First-principles data

crystal	case	method	remark	electric dipole moment [D]
gaseous Ru(CH3C(O)CHC(CH2)O)(acac)2	acac: acetylacetonate	ωB97X-D3(BJ)	-	1.13
gaseous Rh(CH3CH(CH3)O)F5	-	ωB97X-D3(BJ)	spin-contaminated; a ground state's spin is unsure; a species has a lower, rearranged form	7.64